Computed values

We ran HSE on rhenium incorporated on the tungsten sublattice (Re_W) in δ-WN (1 in 18) (remark: doubtful: it includes the strain energy of another functional's geometry) and found that its substitution energy is 0.34 eV.
When neutral carbon at an interstitial site (Cᵢ) in BiCu₆O₈ in Fm3̄m, no. 225 (30-atom cell, from the pure elements) is calculated with GGA-PBEsol, the E_form is 1.17 eV.
We ran HSE on Co₂La₅Te in Fmmm, no. 69 and found that its N(E) within ~0.4 eV of E_F is 0.747 states/eV per atom.
When a neutral missing platinum atom (v_Pt) (site 1 of 2) in Pt₃RuY₄ in P4/mmm, no. 123 (32-atom cell) is calculated with vdW-DF2, the N(E) within ~0.4 eV of E_F is 0.497 states/eV per atom.
We ran SOGGA on MgYZn2In in F222 (remark: doubtful: it includes the strain energy of another functional's geometry) and found that its formation energy from the elements is -0.28 eV per atom.
When Cd substituting for Cu in Pt7Cu in Fm-3m (1 in 4) is calculated with WC, the N(E) within ~0.4 eV of E_F is 1.128 states/eV per atom.
We ran HISS on germanium incorporated on the carbon sublattice (Ge_C) (site 1 of 2) in AlTa₄C₃ MAX phase (16.7% Ge) and found that its N(E) within ~0.4 eV of E_F is 0.383 states/eV per atom.
We ran HSE on tantalum incorporated on the vanadium sublattice (Ta_V) in wolframite-type VInO₄ in P2/c, no. 13 (1 in 4) and found that its theoretical maximum bandgap in the neighbourhood of the Fermi energy is 3.492 eV and its theoretical occupied-unoccupied gap is 3.492 eV.
When a (101̄0)-oriented Zn₂AgAu₂Ca surface in P3̄m1, no. 164 (7.7 Å film) is calculated with HSE12s, the work function is 4.30 eV.
We ran vdW-DF3-opt2 on a (010) slab of Mo₃V (about 9 Å thick ({110} on the underlying cubic axes), with Ti for the outermost V) (remark: doubtful) and found that its N(E) within ~0.2 eV of E_F is 0.924 states/eV per atom.
We ran HSE on a (1 1 0)-oriented Al₄Pt₂RhRu surface in P4mm, no. 99 (6.5 Å film) and found that its N(E) within ~0.2 eV of E_F is 0.248 states/eV per atom.
When a free-standing 2D crystal of Mo₃S₂Se₃Te in Cm, no. 8 (2 layers) is calculated with HSE06+D3(BJ) (remark: doubtful), the valence band maximum below the vacuum level is 4.54 eV.
When the (101) surface of Ba5CaMg4 in P4/mmm (4.2 Å film) is calculated with MACE-MPA-0 (machine-learned potential), the surface energy per unit area is 0.43 J/m^2.
We ran r²SCAN on GaAlMgO₄ in Cm, no. 8 and found that its ε(0) is 9.1.
When tellurium incorporated on the arsenic sublattice (Te_As) (site 1 of 2) in Ga₅As₃Se₃ in Pmm2, no. 25 (1 in 12) is calculated with GGA-PBEsol (remark: doubtful), the substitution energy is 1.02 eV.
When neutral oxygen at an interstitial site (Oᵢ) in AuScSi in P6̄m2, no. 187 (24-atom cell, from the pure elements) is calculated with SevenNet-l3i5 (machine-learned potential) (remark: doubtful: the cell, or its vacuum, may be too small for this result), the E_form is -2.78 eV.